## Zn at the Σ11 [1-10] symmetric tilt grain boundary with (113) boundary plane in fcc Al, number of solute atoms per unit GB area = 1.08 nm⁻²
DFT-PBEsol results
remark: the same calculation in r2SCAN missed its lab check
lowest segregation energy E_seg,min with respect to the most stable solute site in bulk Al (negative if bound): -0.06 eV

## diffusion of Si along the coincidence interface between Al(111) and Ti-terminated TiN(111), periodic interface cell with 13:12 surface cells, 16.1° between the lattices, TiN strain -1.7% × -1.7%
DFT (r2SCAN) results
remark: this method missed its lab check; an idealized interface
ΔE for moving the solute from its most stable bulk Al site to the segregation site (negative = downhill): -0.63 eV